DFT results

We ran PBEsol on AcMoGeO6 (P312) and found that its DOS near EF (about ±0.4 eV) is 0.387 states/eV per atom, its spin polarization P close to the Fermi level is 44.58 % and its maximum atom-resolved spin moment is 0.670 μ_B.
When a sheet of cadmium chloride (R-3m, No. 166) (1 layer) is calculated with PBEsol+D3(BJ), the ionisation energy is 8.02 eV.
When P1 S8 V4 (F-43m, No. 216) is calculated with r2SCAN, the DOS near EF (about ±0.4 eV) is 0.401 states/eV per atom, the spin polarization P close to the Fermi level is -54.57 % and the maximum atom-resolved spin moment is 0.955 μ_B.
When the (010) surface of In3GaPAs3 (Cm) (10.5 Å film) is calculated with PBEsol, the E_surf is 0.58 J/m².
When a (110)-oriented surface of Hf1 Mg1 Ni1 Zn1 (F-43m, No. 216) (4.4 Å film) is calculated with r²SCAN+rVV10 (remark: doubtful), the DOS near EF (about ±0.2 eV) is 0.730 states/eV per atom.
When Ag3 Au1 Cs6 I2 (C2, No. 5) is calculated with PBE0 (remark: doubtful: it includes the strain energy of another functional's geometry), the ΔH_mix relative to Cs3Au2I (C2/c) and Cs3Ag2I (C2/c) is 0.687 meV/atom.
When ordered Pb2CdTe2.5Se0.5 (C2/m, No. 12) is calculated with HSE06, the formation energy from the elements is -0.45 eV/atom.
When a neutral vacancy on the In sublattice (VIn) (site 2 of 3) in Al1 In5 (Cmmm, No. 65) (36-atom cell) is calculated with PBEsol, the DOS near EF (about ±0.4 eV) is 0.462 states/eV per atom.